PBEsol predicts that V_Nb⁰ in a sheet of niobium dioxide (+1% in-plane biaxial strain, 36-atom supercell) (remark: doubtful) has a density of electronic states g(E) within roughly 0.4 eV on either side of the Fermi level of 0.188 states/eV per atom.
r2SCAN gives Al substituting for Cd (site 3 of 3) in Th8Cd3Cu [P422] (1 in 6) a density of electronic states g(E) within roughly 0.4 eV on either side of the Fermi level of 1.097 states/eV per atom.
PBE predicts that ordered Si0.5Sn0.5 [R3m, #160] (remark: doubtful) has a density of electronic states g(E) within roughly 0.4 eV on either side of the Fermi level of 0.125 states/eV per atom.
r2SCAN gives Ta_Nb⁰ in ordered Ta0.5Nb0.5C [R-3m, #166] (28-atom supercell) a density of electronic states g(E) within roughly 0.4 eV on either side of the Fermi level of 0.319 states/eV per atom.
PBE+D3(BJ) gives V_Se⁰ (site 1 of 3) in ordered NbSe1.5Te0.5 [P3m1, #156] (+1% biaxial strain in the (0001) plane, 24-atom supercell) (remark: doubtful) a density of electronic states g(E) within roughly 0.4 eV on either side of the Fermi level of 0.571 states/eV per atom.
LDA gives C15 ZrV2 a density of electronic states g(E) within roughly 0.4 eV on either side of the Fermi level of 1.897 states/eV per atom.
PBE predicts that Ag_As⁰ in BaAg2As2 [I4/mmm, #139] (25-atom supercell) has a density of electronic states g(E) within roughly 0.4 eV on either side of the Fermi level of 0.295 states/eV per atom.
PBEsol predicts that TiCoPtAl [Pmmm, #47] has a density of electronic states g(E) within roughly 0.4 eV on either side of the Fermi level of 0.995 states/eV per atom, a G_VRH of 79.94 GPa, a Hill-averaged Young's modulus of 211.8 GPa and a Poisson's ratio from the Hill-averaged bulk and shear moduli of 0.325.
PBE gives a neutral As-on-Mg antisite (site 3 of 7) in Mg10InAs [Amm2] (36-atom cell) a density of electronic states g(E) within roughly 0.4 eV on either side of the Fermi level of 0.373 states/eV per atom.
PBEsol predicts that Th3Au4 [R-3, #148] has a density of electronic states g(E) within roughly 0.4 eV on either side of the Fermi level of 0.951 states/eV per atom.
PBEsol predicts that Cu_Li in LiZn3 [P6_3/mmc, #194] (1-in-6 replacement) (remark: doubtful) has a density of electronic states g(E) within roughly 0.4 eV on either side of the Fermi level of 0.216 states/eV per atom.
WC gives vanadium [Im-3m, #229] a density of electronic states g(E) within roughly 0.4 eV on either side of the Fermi level of 1.565 states/eV per atom.
r2SCAN gives F substituting for O (6-fold site) in BaFe2PbO6 [P4/mmm] (16.7% F) a density of electronic states g(E) within roughly 0.4 eV on either side of the Fermi level of 0.177 states/eV per atom, a spin polarization ratio near the Fermi energy of 25.75 %, a net spin magnetisation per cell of 9.026 μB and a maximum site-projected spin moment of 3.802 μB.
PBE gives O_i⁰ in α-tungsten disilicide (-2.4% biaxial strain in the (001) plane, 27-atom supercell) a density of electronic states g(E) within roughly 0.4 eV on either side of the Fermi level of 0.206 states/eV per atom.
PBEsol predicts that TiV3O8 [Cmmm, #65] has a density of electronic states g(E) within roughly 0.4 eV on either side of the Fermi level of 0.478 states/eV per atom, a spin polarization ratio near the Fermi energy of 76.64 % and a maximum site-projected spin moment of 0.777 μB.
rev-vdW-DF2 gives NbWMo2S8 [Pmm2, #25] a density of electronic states g(E) within roughly 0.4 eV on either side of the Fermi level of 0.236 states/eV per atom.